DFT results

crystal	symmetry	case	theory	remark	result
O diffusion along the coincidence interface of Rh(111) with N-terminated wurtzite AlN(000-1)	-	4:3 lattice match, 30° rotation, strains of -0.1% and -0.1% in AlN	RPBE	the same calculation in r2SCAN missed its lab check; an idealized interface; metastable, as the host can rebuild around the defect	activation energy for diffusion along [-101] (including any defect formation energy) 1.78 eV; activation energy for diffusion along [1-21] (including any defect formation energy) 1.78 eV; activation energy in the easiest direction minus the bulk value 0.45 eV; activation energy of the triple product sδD_gb minus that of bulk diffusion (easiest direction) -0.93 eV
a-InGaZnO (In:Ga:Zn = 1:1:4)	-	O atom (bonded to 1 In, 1 Ga and 2 Zn; 3.27 Å from the defect) at an O vacancy with one H 3.4 Å away (charge -1; as H on metal; the missing O was bonded to 1 Ga and 2 Zn; the metals nearest to the vacant site are Zn at 1.6 Å, Zn at 1.7 Å, Zn at 2.1 Å, Zn at 2.2 Å and Zn at 3.3 Å)	LAK on r2SCAN geometries	such values missed their lab check; a learned potential made the glass; it may ionize in a larger cell; metals trap two of the electrons, and in HSE06 such forms are almost never as stable as charge +1; includes a lasting rearrangement of the glass; the sign means little, as η is near 1	¹⁷O quadrupolar coupling constant C_Q -3.08 MHz
substitutional Cu on the Al sublattice at the Σ7 (321)/[-111] STGB in CsCl-type NiAl	-	on the Al site under the strongest compression, 1 solute/0.92 nm²	r²SCAN	not checked against measurements	solute binding energy relative to a substitutional site in bulk NiAl, negative if bound -0.28 eV
an extra Ni atom in amorphous TiSi2O6	-	charge +3, Fermi level at mid-gap, mean over cells' lowest sites	r²SCAN	not checked against measurements; a learned potential made the glass; the glass settled further in some cells; charge or spin leaves the guest in some cells; an electronic state is unsure	solution energy referenced to bulk Ni 2.80 eV; solution energy relative to a free nickel atom -1.79 eV
HfO2	Pca21	Si on Hf's site next to Ta on Hf's site, charge -2, spin 1/2, about C1 symmetry, nucleus: Hf with 7 O at 2.03 to 2.25 Å, 3.48 Å from the atom with the most spin	r2SCAN on HSE06 geometries	hardly checked against measurements for such a metal; the electron may be partly the host's own; the isotropic part lacks core polarization	isotropic component of the ¹⁷⁷Hf hyperfine tensor 10.6 MHz; dipolar ¹⁷⁷Hf hyperfine coupling constant T (A∥ = a_iso + 2T) 0.33 MHz
low-cristobalite SiO2(101) carrying 4.9 single silanol (≡Si–OH) sites per nm²	-	etch step (*CH2)(*O)2SiF + H(g) → (*CH2)(*O)SiHF + *O• (H• breaking the Si-O back bond, from the Si side; CH2 in place of one of the site's O neighbours), A_cell = 1.63 nm²	HSE06-D3(BJ)//r2SCAN+rVV10	this method missed its lab check on barriers; a lower path may exist; semilocal DFT tends to lower or remove radicals' barriers; the saddle may be that of another motion	activation energy from the adsorbed state 2.13 eV; energy of the transition state with respect to the infinitely separated reactants 2.09 eV; ΔE‡_rev 0.04 eV; ΔE‡_overall (maximum of Ej − Ei with state j after state i) 2.13 eV
low-density a-InGaZnO4 model with ρ = 4.75 g·cm⁻³	-	O atom (neighbours Ga at 1.83 Å (which has 4 O), Zn at 1.90 Å (3 O), In at 2.10 Å (5 O); 2.88 Å from the defect) at an O vacancy (charge +2; the missing O was bonded to 2 Ga and 1 Zn; nearest metals Ga at 2.5 Å, Ga at 2.9 Å, Zn at 3.0 Å, Ga at 3.6 Å and In at 3.8 Å), spectral broadening 1 eV, measured ZnO peak used as the energy calibration standard	LAK with a full core hole on r2SCAN geometries	such values missed their lab check; a learned potential made the glass	rising-edge energy at 0.25 Mb in the O K-edge absorption spectrum 532.22 eV; normalized first moment of the O K-edge XAS spectrum over 528–548 eV 538.39 eV; E_peak (O K-edge XAS, peak 1 of 4) 534.2 eV; hν at the 2nd of 4 O K-edge absorption maxima 539.1 eV; O K-edge absorption peak energy (3rd of 4 peaks) 543.6 eV; position of the 4th of 4 absorption peaks at the O K edge 546.7 eV
Ru(CO)4* ⟶ Ru(CO)3* + CO* on Ru/Si-terminated RuSi(110) with the CsCl structure and an Si areal density of 14.4 per nm²	-	slab cell with a surface area of 0.97 nm²	harmonic transition-state theory on RPBE//rev-vdW-DF2	may be too fast, as any rise to the separated fragments isn't counted	log10 of the reactive sticking coefficient at 300 °C -4.8